According to scalar-relativistic LDA, an isolated neutral Sc–Cr atom pair (lowest electronic state found, classical scattering by the repulsive part of the potential, by centre-of-mass energy) (remark: not checked against measurements) has a momentum-transfer cross section at 100 eV of 2.93 Å², a momentum-transfer cross section at 300 eV of 1.79 Å², a momentum-transfer cross section at 1000 eV of 0.969 Å² and a momentum-transfer cross section at 3000 eV of 0.465 Å². At the scalar-relativistic Hartree-Fock level, an isolated neutral Cd–In atom pair (lowest electronic state found, classical scattering by the repulsive part of the potential, by centre-of-mass energy) (remark: not checked against measurements) shows a momentum-transfer cross section at 100 eV of 5.48 Å², a momentum-transfer cross section at 300 eV of 3.57 Å², a momentum-transfer cross section at 1000 eV of 1.98 Å² and a momentum-transfer cross section at 3000 eV of 1.08 Å². At the scalar-relativistic r2SCAN level, an isolated neutral Ti–Sr atom pair (lowest electronic state found, classical scattering by the repulsive part of the potential, by centre-of-mass energy) (remark: not checked against measurements) shows a momentum-transfer cross section at 100 eV of 4.13 Å², a momentum-transfer cross section at 300 eV of 2.50 Å², a momentum-transfer cross section at 1000 eV of 1.29 Å² and a momentum-transfer cross section at 3000 eV of 0.627 Å². According to scalar-relativistic MP2, an isolated neutral C–Zr atom pair (lowest electronic state found, classical scattering by the repulsive part of the potential, by centre-of-mass energy) (remark: not checked against measurements; less sure, as one determinant describes the pair poorly) has a momentum-transfer cross section at 100 eV of 2.46 Å², a momentum-transfer cross section at 300 eV of 1.45 Å², a momentum-transfer cross section at 1000 eV of 0.668 Å² and a momentum-transfer cross section at 3000 eV of 0.289 Å². According to scalar-relativistic CCSD(T), an isolated pair of neutral Zn and Y atoms (lowest electronic state found, classical scattering by the repulsive part of the potential, by centre-of-mass energy) (remark: not checked against measurements; less sure, as one determinant describes the pair poorly) has a momentum-transfer cross section at 100 eV of 4.11 Å², a momentum-transfer cross section at 300 eV of 2.50 Å², a momentum-transfer cross section at 1000 eV of 1.39 Å² and a momentum-transfer cross section at 3000 eV of 0.740 Å². At the scalar-relativistic CCSD(T) level, an isolated neutral Hg–Tl atom pair (lowest electronic state found, classical scattering by the repulsive part of the potential, by centre-of-mass energy) (remark: not checked against measurements) shows a momentum-transfer cross section at 100 eV of 6.33 Å² and a momentum-transfer cross section at 300 eV of 4.20 Å². According to scalar-relativistic PBE0, an isolated pair of neutral Cr and La atoms (lowest electronic state found, classical scattering by the repulsive part of the potential, by centre-of-mass energy) (remark: not checked against measurements) has a momentum-transfer cross section at 100 eV of 4.19 Å², a momentum-transfer cross section at 300 eV of 2.69 Å², a momentum-transfer cross section at 1000 eV of 1.48 Å² and a momentum-transfer cross section at 3000 eV of 0.782 Å². According to scalar-relativistic PBE0, an isolated pair of neutral Ga and I atoms (lowest electronic state found, classical scattering by the repulsive part of the potential, by centre-of-mass energy) (remark: not checked against measurements) has a momentum-transfer cross section at 100 eV of 4.68 Å², a momentum-transfer cross section at 300 eV of 2.95 Å², a momentum-transfer cross section at 1000 eV of 1.65 Å² and a momentum-transfer cross section at 3000 eV of 0.866 Å². According to scalar-relativistic PBE0, an isolated neutral Br–Sr atom pair (lowest electronic state found, classical scattering by the repulsive part of the potential, by centre-of-mass energy) (remark: not checked against measurements) has a momentum-transfer cross section at 100 eV of 4.99 Å², a momentum-transfer cross section at 300 eV of 2.94 Å², a momentum-transfer cross section at 1000 eV of 1.51 Å² and a momentum-transfer cross section at 3000 eV of 0.798 Å². According to scalar-relativistic CCSD(T), an isolated neutral Nb–La atom pair (lowest electronic state found, classical scattering by the repulsive part of the potential, by centre-of-mass energy) (remark: not checked against measurements; less sure, as one determinant describes the pair poorly) has a momentum-transfer cross section at 100 eV of 5.42 Å², a momentum-transfer cross section at 300 eV of 3.52 Å², a momentum-transfer cross section at 1000 eV of 1.94 Å² and a momentum-transfer cross section at 3000 eV of 1.05 Å². According to scalar-relativistic LDA, an isolated neutral Sb–Cs atom pair (lowest electronic state found, classical scattering by the repulsive part of the potential, by centre-of-mass energy) (remark: not checked against measurements) has a momentum-transfer cross section at 100 eV of 6.19 Å², a momentum-transfer cross section at 300 eV of 3.85 Å², a momentum-transfer cross section at 1000 eV of 2.15 Å² and a momentum-transfer cross section at 3000 eV of 1.14 Å². At the scalar-relativistic MP2 level, an isolated pair of neutral Mg and Mn atoms (lowest electronic state found, classical scattering by the repulsive part of the potential, by centre-of-mass energy) (remark: not checked against measurements; less sure, as one determinant describes the pair poorly) shows a momentum-transfer cross section at 100 eV of 2.94 Å², a momentum-transfer cross section at 300 eV of 1.64 Å², a momentum-transfer cross section at 1000 eV of 0.743 Å² and a momentum-transfer cross section at 3000 eV of 0.340 Å².